Calculated properties

Task: estimate the PBEsol result for Zn2Ag10AsP in I4/mmm.
Answer: enthalpy of formation 0.08 eV/atom

Task: estimate the PBEsol result for scheelite-type BiLiF4.
Answer: enthalpy of formation -2.62 eV/atom

Q: What does MS1 give for HfY2N3 in I4/mmm (remark: doubtful: it includes the strain energy of another functional's geometry)?
A: The enthalpy of formation is -1.76 eV/atom.

Q: What does PBEsol give for Pb2Tl2Se3 in C2/m?
A: The enthalpy of formation is -0.41 eV/atom.

Q: What does r²SCAN give for Heusler ScPd2Al in Fm-3m?
A: The enthalpy of formation is -0.98 eV/atom.

Task: estimate the r²SCAN result for AlCu2Ba in P63/mmc.
Answer: enthalpy of formation -0.23 eV/atom

Q: What does PBEsol give for InPd3Mg4 in P4/mmm?
A: The enthalpy of formation is -0.55 eV/atom.

Q: What does r2SCAN+D3(BJ)-ATM give for a sheet of CuV2F12 in P-1 (1 layer) (remark: doubtful: it includes the strain energy of another functional's geometry)?
A: The enthalpy of formation is -2.70 eV/atom.

Task: estimate the WC result for Sr3Cu2AgZn3 in P-62c (remark: doubtful: it includes the strain energy of another functional's geometry).
Answer: enthalpy of formation -0.08 eV/atom

Task: estimate the HSE06 result for Cu4In4Te3SeS4 in P1.
Answer: enthalpy of formation -0.49 eV/atom

Task: estimate the PET-OMat-S (machine-learned potential) result for a sheet of WSSe in Pmma (1 layer) (remark: doubtful: it includes the strain energy of another functional's geometry).
Answer: enthalpy of formation -0.69 eV/atom

Task: estimate the MS-PBEl result for Pt2FeW in P4/mmm (remark: doubtful: it includes the strain energy of another functional's geometry).
Answer: enthalpy of formation -0.32 eV/atom

Q: What does PBEsol give for Pt2Cu in I4/mmm?
A: The enthalpy of formation is -0.09 eV/atom.

Q: What does rVV10 give for Pt2NiCoSe8 in P1?
A: The enthalpy of formation is -0.31 eV/atom.

Q: What does SevenNet-0+D3(BJ) (machine-learned potential) give for Al2Ga2NP3 in R3m?
A: The enthalpy of formation is -0.50 eV/atom.

Q: What does LDA give for ZnRh3Nb2 in P4/mmm (remark: doubtful: it includes the strain energy of another functional's geometry)?
A: The enthalpy of formation is -0.43 eV/atom.

Task: estimate the MS-PBEl result for V3Se2S2 in Cm (remark: doubtful: it includes the strain energy of another functional's geometry).
Answer: enthalpy of formation -0.92 eV/atom

Q: What does r2SCAN+rVV10 give for LuYLa2O4Te2 in Amm2?
A: The enthalpy of formation is -3.28 eV/atom.

Task: estimate the r2SCAN+SOC result for HfSc2Ru2Ga in I4/mmm.
Answer: enthalpy of formation -0.72 eV/atom

Q: What does r²SCAN give for AuAg3Pd2Cr2 in Fmmm?
A: The enthalpy of formation is -0.03 eV/atom.

Task: estimate the PET-MAD-S 1.6 (machine-learned potential) result for ordered In1.5Ga2.5C3 in Pm.
Answer: enthalpy of formation 0.67 eV/atom

Task: estimate the TM result for Rh2TiSi in I4/mmm (remark: doubtful: it includes the strain energy of another functional's geometry).
Answer: enthalpy of formation -0.96 eV/atom

Q: What does HSE06 give for Zn2NiCuGe in P2/m?
A: The enthalpy of formation is -0.14 eV/atom.

Task: estimate the r²SCAN result for ZnZr2N in R-3m.
Answer: enthalpy of formation -1.09 eV/atom